DFT results

A Se atom (in C5H14OSbSeSi; bonded to Si and Sb) of the adsorbed product of the step O-Sb(OEt)2* + Se(SiMe3)2 → O-Sb(OEt)(Se(SiMe3))* + SiMe3(OEt) (earlier: Sb(OEt)3 binds at O-H and loses OEt as EtOH) on (101) face of alpha-cristobalite SiO2 carrying 4.9 hydroxyls per square nanometre as single silanols (adsorbate coverage of 0.61 per nm²) was studied in r²SCAN ΔSCF on r²SCAN+rVV10 geometries (remark: its lab check passed, but had no case like this; its calibration, in a metal, may not carry over; the product may have lower forms; less sure, as electrons probably drifted into a level that the hole pulls down), where its core-level Se 3d5/2 binding energy (from the vacuum level of the adsorbate-free surface, calibrated to one measured line) equals 59.86 eV.